r2SCAN+rVV10 run on clean β-Ga2O3(010) surface, Cl atom (bonded to 2 Ga of the surface) of reacted SiMe3Cl (split into C3H9Si (on O) and Cl (on Ga)), adsorbed at a surface density of 0.73 × 10¹⁴ per cm² (remark: the surface is metastable, as it has a lower form; other products may be lower) finished: shortest bond length Cl-Ga (to the surface) = 2.31 Å, longest bond length Cl-Ga (to the surface) = 2.36 Å, height above the adsorbate-free surface's top heavy atom = 1.5 Å